Calculated properties

r2SCAN run on As1 B2 Co6 (Immm) finished: B_0 = 225 GPa
r2SCAN run on C1 Hf1 Ru3 (Pm-3m) finished: B_0 = 285 GPa
r²SCAN+rVV10 run on Bi2 In4 S9 (P21/m) finished: B_0 = 38 GPa
r²SCAN+rVV10 run on Br18 Cs6 Ga1 Pb5 (P-1) finished: B_0 = 19 GPa